Simulation summary

When cubic MnFeGa₂ (Fm3̄m) (in the MnFeAl₂ lattice) is calculated with DFT-r2SCAN, the near-Fermi-level density of states (DOS, window half-width ≈ 0.2 eV) is 0.707 states/eV per atom, the mean Fermi velocity ⟨vF⟩ is 4.082 10⁵ m/s, the DOS spin polarization near EF is -55.67 % and the maximum atom-resolved spin moment is 3.383 μB.
We ran DFT-r2SCAN on trigonal Ge₂SSe₂Te (P3m1) and found that its near-Fermi-level density of states (DOS, window half-width ≈ 0.2 eV) is 0.329 states/eV per atom.
When tetragonal MnZnSi (P4/nmm) is calculated with DFT (LDA) (remark: not the ground state), the near-Fermi-level density of states (DOS, window half-width ≈ 0.2 eV) is 0.525 states/eV per atom, the DOS spin polarization near EF is 10.10 % and the maximum atom-resolved spin moment is 1.702 μB.
When Pt2Cu (I4/mmm) is calculated with DFT-HSE06, the near-Fermi-level density of states (DOS, window half-width ≈ 0.2 eV) is 0.754 states/eV per atom and the mean Fermi velocity ⟨vF⟩ is 5.148 10⁵ m/s.